First-principles data

monoclinic NbSi5C5Sn (Pm) by DFT (PBEsol) => formation enthalpy 0.1 eV/atom